[HSE06 on r²SCAN geometries] cubic Si (Fd-3m), cleavage through a sheet of Ge on Si sites in the (111) plane, 7.8 Ge atoms/nm² (1 per primitive in-plane cell), charge-neutral supercell, cleaved between atomic layers 2.36 Å apart (remark: not checked against measurements): relaxed ΔW_sep per Ge atom (bulk-to-surface E_seg, negative if embrittling) = -0.16 eV, relative change in relaxed work of separation with respect to the pure crystal = -6.4 %, Griffith work of fracture after relaxation (both fracture surfaces together) = 3.00 J/m²